DFT results

| crystal | symmetry | functional | average QTAIM atomic volume of Ag [Å3] | average QTAIM atomic volume of In [Å3] | average QTAIM atomic volume of Ga [Å3] |
|---|---|---|---|---|---|
| Ga₃InAg₃ | P6₃/mmc | r²SCAN | 19.7 | 21.3 | 18.9 |